{"formula": "H2S on Si-CH3-terminated α-cristobalite SiO2(101) (4.9 Si-CH3 per nm²)", "case": "coverage 0.61 per nm², intact", "xc": "r2SCAN+rVV10", "shortest S-H···O hydrogen bond length, from adsorbate H to acceptor O [angstrom]": 2.28, "maximum adsorption-induced S–H bond length change [angstrom]": 0.005}